{"compound": "10^19.7 cm⁻³ Be-doped BAs from growth at 850 °C and anion share 0.6", "method": "HSE (25% exact exchange, 33% in cubic BN)", "acceptor transition level relative to the VBM [eV]": 0.0488}
{"compound": "SnSe–40% SnS solid solution with 10^20.3 cm⁻³ Na doping, grown at 600 °C (anion share 0.9)", "method": "HSE (33% exact exchange)", "acceptor transition level relative to the VBM [eV]": 0.00236}
{"compound": "WS2, doped with 10^19.2 cm⁻³ Nb, grown at 700 °C with anion share 0", "method": "HSE06 with PBEsol spin-orbit shift", "acceptor transition level relative to the VBM [eV]": 0.177}
{"compound": "GeO2, doped with 10^18 cm⁻³ Al, grown at 1000 °C with anion share 1", "method": "VASP (PBEsol with hybrid band edges)", "acceptor transition level relative to the VBM [eV]": 0.313}
{"compound": "4H polytype of SiC containing 10^18.85 Al dopant atoms/cm³ after growth at 1900 °C in a 10^−1 bar hydrogen ambient with anion share 1", "method": "HSE06 with charged-cell correction", "remark": "hydrogen from H2 or its compound with the anion, whichever gives it the lower chemical potential", "acceptor transition level relative to the VBM [eV]": 0.213}
{"compound": "Cu₂O doped with sodium (10^18.5 cm⁻³) and fluorine (10^18.5 cm⁻³) at a growth temperature of 900 °C and an anion share of 1", "method": "VASP (PBEsol with hybrid band edges)", "acceptor transition level relative to the VBM [eV]": 0.145}
{"compound": "cubic GaN:Mg (N_Mg = 10^15.5 cm⁻³, T_growth = 750 °C, anion share = 1)", "method": "HSE (33% exact exchange)", "acceptor transition level relative to the VBM [eV]": 0.351}
{"compound": "crystal of GaAs with zinc doping of 10^19.91 per cm³, thermally annealed at 350 °C following 900 °C growth at anion share 0.6 under hydrogen at 10^−3 bar", "method": "HSE (33% exact exchange) with Kumagai-Oba correction", "acceptor transition level relative to the VBM [eV]": 0.0236}